| Compound | Space group | System | Functional | Distance from Cs to its farthest first-shell neighbor [Å] | Strain along the (010) plane normal [%] |
|---|---|---|---|---|---|
| CsKMoOF5 | Imm2 | -2% biaxial strain in the (010) plane | HSE06 hybrid DFT | 3.282 | 1.345 |